## RbK₃Na₄S₄ (I4mm, #107), strained +1.8% in shear between [100] and [001]
DFT (PBEsol) results
strain energy per atom: 0.319 meV atom⁻¹
shearing stress: 0.220 GPa

## InGa5PBi5 (Pmm2)
DFT (PBEsol) results
electronic DOS in a window of about ±0.4 eV centered on the Fermi energy: 0.150 states/eV per atom
G_H: 19.61 GPa
E_VRH: 51.30 GPa
Poisson's ratio from the Hill-averaged bulk and shear moduli: 0.308
polycrystalline P-wave velocity: 3.181 km s⁻¹
polycrystalline transverse sound velocity: 1.675 km s⁻¹